Computed values

At the rev-vdW-DF2 level, Ru(Me-amd)(CO)2 adsorbed on Ru(10-11) (Me-amd: N,N'-dimethylacetamidinate) shows a total net Bader charge summed over the adsorbate atoms of -0.88 e, a work function change upon adsorption at one adsorbate per 1.59 nm² of -0.46 eV and a highest harmonic wavenumber of the adsorbate of 3029 cm⁻¹.
According to rev-vdW-DF2, IrO(chd) adsorbed on Ir(111) (chd: 1,3-cyclohexadiene) has a total net Bader charge summed over the adsorbate atoms of -0.36 e, a work function change upon adsorption at one adsorbate per 1.03 nm² of -1.16 eV and a highest harmonic wavenumber of the adsorbate of 3043 cm⁻¹.
At the r²SCAN+rVV10 level, RuCp2 adsorbed on bare Cu(100) (coverage 0.99 per nm², intact) shows a q$_{ads}$ (Bader, net) of 0.01 e and a ΔΦ of -1.06 eV.
According to rev-vdW-DF2, cyclic C(CF$_{3}$)CHC(CF$_{3}$)OSiO adsorbed on the Rh(211) surface has a total net Bader charge summed over the adsorbate atoms of 0.14 e, a work function change upon adsorption at one adsorbate per 1.78 nm² of 0.23 eV and a highest harmonic wavenumber of the adsorbate of 3099 cm⁻¹.
At the rev-vdW-DF2 level, SiF$_{2}$CH$_{3}$/Mo(110) shows a total net Bader charge summed over the adsorbate atoms of -0.48 e, a work function change upon adsorption at one adsorbate per 1.12 nm² of -0.23 eV and a highest harmonic wavenumber of the adsorbate of 3035 cm⁻¹.
At the r²SCAN+rVV10 level, OH adsorbate on TiN(111) with a mixed O/O-H termination (2:1) that completely fills the next-layer N sites (coverage 1.08 per nm², intact) (remark: an idealized termination; at best metastable, as a reacted form is lower in r2SCAN+rVV10; a bond of the surface opens) shows a q$_{ads}$ (Bader, net) of -0.56 e, a ΔΦ of -0.32 eV and a size of the Hirshfeld-partitioned spin moment on the adsorbed species of 0.00 μ_B.
According to r²SCAN+rVV10, NF$_{3}$ adsorbed on hydroxylated monoclinic HfO$_{2}$($\bar{1}$11), with 2.3 terminal OH, 2.3 bridging OH and 2.3 H$_{2}$O per nm² (coverage 0.76 per nm², intact) (remark: at best metastable, as a reacted form is lower in r2SCAN+rVV10) has a q$_{ads}$ (Bader, net) of -0.01 e and a change in vacuum level on adsorption of -0.09 eV.
According to rev-vdW-DF2, Sc(Me-amd) adsorbed on Al/Sc-terminated Al3Sc(111) (Me-amd: N,N'-dimethylacetamidinate) has a total net Bader charge summed over the adsorbate atoms of 0.85 e, a work function change upon adsorption at one adsorbate per 1.16 nm² of -0.96 eV and a highest harmonic wavenumber of the adsorbate of 3055 cm⁻¹.
According to r²SCAN+rVV10, COF$_{2}$ adsorbed on hydroxylated α-cristobalite SiO$_{2}$(101) with 4.9 single Si–OH groups per nm² (coverage 0.61 per nm², intact) (remark: at best metastable, as a reacted form is lower in r2SCAN+rVV10) has a q$_{ads}$ (Bader, net) of 0.00 e and a change in vacuum level on adsorption of -0.21 eV.
According to r²SCAN+rVV10, O$_{3}$ adsorbate on a bare m-ZrO$_{2}$($\bar{1}$11) slab (coverage 0.75 per nm², intact) has a q$_{ads}$ (Bader, net) of -0.75 e and a change in vacuum level on adsorption of 0.10 eV.
According to rev-vdW-DF2, CN adsorbed on Al/Ni-terminated NiAl(110) precovered with 6.4 CN per nm² (0.94 nm² cell) (remark: the layer rearranges into a higher form than its reference, and a lower one may exist) has a total net Bader charge summed over the adsorbate atoms of -1.27 e, a Δφ on adsorption of 0.65 eV and a highest harmonic wavenumber of the adsorbate of 1717 cm⁻¹.